{"formula": "CsCl-type NiAl(110) with 7.5 H atoms/nm², randomly deposited and annealed", "case": "mean of 2 samples, 93 Å² surface cell", "xc": "DFT (r2SCAN)", "remark": "the samples are probably one ordered structure", "average Ni-H bonding distance, added atoms to substrate atoms [Å]": 1.71}